DFT results

1. CuAu-I ordered InGaAs2 [P-4m2], interstitial As, In and Ga in alternate (001) planes (the real alloy is mostly random), charge +1, atom: Ga with 3 As at 2.33 to 2.39 Å, part of the defect: DFT-r2SCAN Bader charge of Ga (ground state) 0.58 e, change in the Bader charge of Ga (from the perfect crystal) -0.10 e
2. AlH$_{3}$(N(CH$_{3}$)$_{3}$)(ads) on Cu(111): detailed balance with unit sticking on rev-vdW-DF2 (remark: this method missed its lab check on binding energies) log10 of the desorption rate constant in s⁻¹ (200 °C) 1.0, log10 of the desorption rate constant in s⁻¹ (300 °C) 3.7, log10 of the desorption rate constant in s⁻¹ (400 °C) 5.6
3. amorphous 2:1:1 indium-gallium-zinc oxide, 18 Zn atoms, melt-quench model no. 4, without defects: HSE06 on r2SCAN geometries (remark: such values missed their lab check; a learned potential made the glass) mean size of the quadrupole coupling C_Q of ⁶⁷Zn (over all) 21.2 MHz, mean size of the quadrupole coupling C_Q of ⁶⁷Zn (over the 12 bonded to 4 O) 22.1 MHz, mean size of the quadrupole coupling C_Q of ⁶⁷Zn (over the 6 bonded to 5 O) 19.4 MHz
4. amorphous In-Ga-Zn oxide (In:Ga:Zn = 10:1:1), In atom (bonded to 6 O; 3.85 Å from the defect) at interstitial H (charge -1; as a hydroxyl; nearest metals In at 2.6 Å, In at 2.6 Å, In at 2.6 Å, In at 2.7 Å and In at 3.4 Å): DFT-r2SCAN (remark: such values missed their lab check, which had only other elements; a learned potential made the glass; it may ionize in a larger cell; metals trap two of the electrons, and in HSE06 such forms are almost never as stable as charge +1) quadrupole coupling C_Q of ¹¹⁵In 142 MHz, field-gradient asymmetry η 0.62
5. monoclinic hafnium dioxide, ($\mathrm{H_{i}}$ + $\mathrm{C_{O}}$) complex, 4-fold Hf-coordinated O site, mean distance 2.20 Å, total magnetic moment 1 μB for q = -2 and 0 μB for q = -3: DFT-r2SCAN (remark: one charge is never the lowest (negative U); the pair isn't bound at some charges; the host also self-traps holes; such values missed their lab check) emission width at 0 K (hole capture at charge -3) 0.47 eV
6. clean Co(0001), reaction Hf(NMe2)4 → C8H23HfN4* + H* (by C-H scission; Hf(NMe2)4 = tetrakis(dimethylamido)hafnium) at a full inhibitor layer of acetylacetone (enol) (bound by Hacac → C5H7O2* + ½ H2; 2.7 per nm²), less one molecule per cell,, lateral cell area: 1.47 nm²: optB88-vdW//r2SCAN+rVV10 (remark: not checked against measurements) transition-state energy (relative to the separated reactants) -0.47 eV, activation barrier (from the adsorbed state) 0.25 eV, reaction energy (from the separated reactants to the adsorbed products) -1.01 eV
7. baddeleyite (zirconium oxide), $\mathrm{Si_{i}}$, at the chemical-potential limit giving the lowest formation energy, Δμ(Si) = -0.02 eV (elemental reference): r2SCAN with HSE06 band edges (remark: a lower state may be missing; not checked against measurements) formation energy with Fermi level at valence band top (charge +3) -6.39 eV, formation energy with Fermi level at valence band top (charge +2) -3.85 eV, formation energy with Fermi level at valence band top (charge +1) 0.83 eV, formation energy with Fermi level at valence band top (charge 0) 4.99 eV
8. tetragonal Pt$_{5}$ZnAs [P4/mmm, #123], crystal structure from r2SCAN: LAK mean Fermi velocity 5.86 ×10⁵ m/s